Computed values

Compound & Case & Method & Remark & Ionisation potential at the positive polar surface [eV] & E_vac − E_VBM at the negative polar surface [eV] & P+ surface electron affinity [eV] & E_vac − E_CBM at the negative polar face [eV] & Calculated band gap (counting any surface states) [eV] \\
\hline
polar o-phase (Pca21) Hf0.5Zr0.5O2 (011) film with 8 layers of metal ions and vacuum on both sides & polar axis c, Hf and Zr in alternate planes, at +1.5% biaxial strain, bare & HSE06 on r2SCAN+rVV10 geometries & not checked against measurements; it may have no barrier to the lower form; only metastable; the k-mesh can miss a band edge & 5.25 & 7.03 & 1.47 & 3.25 & 3.8 \\